DFT results

[PBEsol on r²SCAN+rVV10 geometries] slab model of the monoclinic Hf0.5Zr0.5O2 (001) surface (P21/c, free-standing, 6 cation layers), Hf and Zr in alternate planes, 2×1 cell, bare, doped with 1 La for Hf and 1 interstitial H per 53 Å² cell, dopants in the outermost cation layer at the face with the lower vacuum level before doping (remark: the same calculation in r2SCAN+rVV10 missed its lab check): ΔE_seg referenced to the film's central layers (negative if exothermic) = -2.530 eV per La